BN (F$\bar{4}$3m), S substituting for N complexed with C substituting for B, charge +1, spin 1/2, about C3v symmetry, nucleus: B with 4 N at 1.55 to 1.61 Å, 2.6 Å from the atom with the most spin, mean of 6 alike by PBEsol on HSE06 geometries -> isotropic ¹¹B hyperfine coupling a 2.50 MHz, axial ¹¹B hyperfine coupling b (A∥ = a + 2b) 0.98 MHz, quadrupole coupling eQVzz/h of ¹¹B 0.60 MHz, net spin on the atom (in its Voronoi cell) 0.011 electrons